Calculated properties

MgCdZnSe3 (space group P3m1), neutral Zn vacancy, 54-atom cell / HSE06 (remark: doubtful) / M_tot per cell 2 μ_B
Ga2Al3N2P3 (space group P1), neutral vacant phosphorus site (site 1 of 3), 30-atom supercell / PBEsol (remark: doubtful) / M_tot per cell 0.359 μ_B / maximum spin magnetic moment on a single atom 0.042 μ_B